First-principles data

r2SCAN+rVV10 predicts that a free-standing Hf₀.₅Zr₀.₅O₂ slab (parent phase: monoclinic P21/c, orientation: (111), cation layers: 5) (49 Å² in-plane cell with alternate Hf and Zr layers, 1 O replaced by 1 × 2 F at each of the two surfaces) (remark: not checked against measurements; the k-mesh can miss a band edge) has an ionisation energy (face with the higher vacuum level) of 7.88 eV, an ionisation energy (face with the lower vacuum level) of 7.85 eV, an electron affinity (face with the higher vacuum level) of 3.57 eV, an electron affinity (face with the lower vacuum level) of 3.54 eV and a calculated band gap (counting any surface states) of 4.31 eV. r2SCAN+rVV10 predicts that a Pca2_1 ZrO₂ (110) slab in vacuum (8 cation layers) (c as the polar axis, biaxial strain of +1.5%, no adsorbates) (remark: the same calculation in HSE06 missed its lab check; the k-mesh can miss a band edge) has an ionisation energy (from the bulk band edge, mean of both faces) of 6.11 eV. one-shot HSE06 on r2SCAN+rVV10 orbitals and geometries predicts that a free-standing (001) film of 6 cation layers cut from monoclinic (P21/c) HfO2 (with 2 × (O added as a peroxide) on each face per 26 Å² cell) (remark: not checked against measurements; the k-mesh can miss a band edge) has an ionisation energy (mean of both faces) of 8.57 eV, an electron affinity (mean of both faces) of 3.68 eV and a calculated band gap (counting any surface states) of 4.89 eV. one-shot HSE06 on r2SCAN+rVV10 orbitals and geometries gives a free-standing (001) nanosheet of β-Ga₂O₃ (C2/m) containing 6 layers of cations (indexed on a 12.2 × 3.0 × 5.8 Å cell, 2×1 cell, with 2 × (O replaced by 2 F) on each face per 37 Å² cell) (remark: not checked against measurements; the k-mesh can miss a band edge) an ionisation energy (mean of both faces) of 11.16 eV, an electron affinity (mean of both faces) of 6.71 eV and a calculated band gap (counting any surface states) of 4.45 eV.